orthorhombic CuPd$_{3}$O$_{4}$ in Cmmm by HSE06 → theoretical direct gap E$_{g}$^dir 1.45 eV